Computed values

At the PBEsol+DMFT level, Co$_{3}$RuMoNb [R3m] shows a maximum long-time d-shell magnetic moment in the paramagnetic phase of 0.434 μB, a max. d-shell μ$_{inst}$ of 1.832 μB and a quasi-particle mass in units of the bare band mass of 1.497.
According to PBEsol+DMFT, Mg5RhAg [P4/mmm] has a maximum long-time d-shell magnetic moment in the paramagnetic phase of 0.032 μB, a max. d-shell μ$_{inst}$ of 0.851 μB and a quasi-particle mass in units of the bare band mass of 1.013.